[r2SCAN+rVV10] ZnCl2 (P21/c): magnetic moment = 0.0 Bohr magnetons per atom
[r²SCAN] BeAlF₅ (P4/n, tetragonal): magnetic moment = 0.0 Bohr magnetons per atom
[derived from HSE06, and from the study of doping limits (r2SCAN, against HSE06's band edges)] InS (I4/mmm): Fermi energy range ΔEF between the two doping limits = 0.91 eV
[r²SCAN] AgReO₃ (Pn3̄, cubic): ΔEf = -1.2 eV per atom
[r²SCAN] RbNbW₂O₉ (Cmm2, orthorhombic): mean atomic volume = 14 Å³/atom
[RPBE] Co18Ge17B (Cm), (010) surface: DFT-RPBE adsorption energy Ead of molecularly adsorbed H₂O = -0.40 eV
[r2SCAN0] Mg15ZnO16 (F-43m): ΔEf = -2.2 eV per atom
[HSE06] Mg₅ZnO₆ (C2/m, monoclinic): calculated smallest direct gap = 5.90 eV, mass density = 4.18 g/cm3, signed distance to the hull of all other phases (positive above) = 19 meV atom⁻¹